First-principles data

crystal & symmetry & system & theory & mean isomer shift against CaSnO3 or SnO2 [mm/s] \\
\hline
Na4Sn3F10 & C2/c & tin-119 Mössbauer spectra & r²SCAN & 3.01 \\
LaYRu2Sn2 & Cm & tin-119 Mössbauer spectra & r²SCAN & 1.80 \\
YMg3Sn6 & P2_1/m & tin-119 Mössbauer spectra & r²SCAN & 2.32 \\
Ca2Ir2AlSn3 & Cm & 119Sn Mössbauer spectrum & r²SCAN & 1.74 \\
SrSn3Sb4 & Pnma & tin-119 Mössbauer spectra & r²SCAN+rVV10 & 2.56 \\
YPdSn3 & Cmmm & 119Sn Mössbauer spectrum & r²SCAN & 1.87 \\
ZrCo2Sn2 & Pmmn & tin-119 Mössbauer spectra & r²SCAN & 1.59 \\
Sn6Br5Cl7 & Amm2 & 119Sn Mössbauer spectrum & r²SCAN+rVV10 & 4.21 \\
SrSn5Br12 & C2/m & tin-119 Mössbauer spectra & r²SCAN+rVV10 & 4.26 \\
La4FeSn8 & Pmm2 & tin-119 Mössbauer spectra & r²SCAN & 2.15 \\
Cd2Sn3O8 & C2/m & tin-119 Mössbauer spectra & r²SCAN & 0.23 \\
CoSn4 & P3_121 & tin-119 Mössbauer spectra & r²SCAN & 2.33 \\